Crystal  Symmetry  Method  Result
Cs2ZnI4  #62  HSE06  optical permittivity ε_opt 3.25; refractive index n 1.80; Δn 0.025; reflectance R (hν < Eg) 0.082; αel 32.4 Å³ per formula unit
ZnAlON  #29  r²SCAN  optical permittivity ε_opt 4.11; phonon contribution to the static permittivity 4.57; refractive index n 2.03; Δn 0.019; reflectance R (hν < Eg) 0.115; αel 5.35 Å³ per formula unit
RbCuO  #139  r²SCAN  optical permittivity ε_opt 3.59; phonon contribution to the static permittivity 2.90; refractive index n 1.90; Δn 0.187; reflectance R (hν < Eg) 0.096; αel 7.24 Å³ per formula unit
Sm(SeO3)Cl  #62  r²SCAN  optical permittivity ε_opt 3.17; phonon contribution to the static permittivity 5.35; refractive index n 1.78; Δn 0.106; reflectance R (hν < Eg) 0.079; αel 11.8 Å³ per formula unit
Ba4BiPO  I4mm  HSE06  optical permittivity ε_opt 7.68; refractive index n 2.77; Δn 0.087; reflectance R (hν < Eg) 0.221; αel 39.9 Å³ per formula unit
BaAgF4  #140  r2SCAN and HSE06  optical permittivity ε_opt 2.51; phonon contribution to the static permittivity 4.82; refractive index n 1.58; Δn 0.066; reflectance R (hν < Eg) 0.051; αel 8.47 Å³ per formula unit
Mo2Te3Se  #156  HSE06  optical permittivity ε_opt 14.5; refractive index n 3.81; Δn 1.423; reflectance R (hν < Eg) 0.342; αel 28.5 Å³ per formula unit
Sc2WO6  #136  HSE06  optical permittivity ε_opt 4.58; refractive index n 2.14; Δn 0.089; reflectance R (hν < Eg) 0.132; αel 13.7 Å³ per formula unit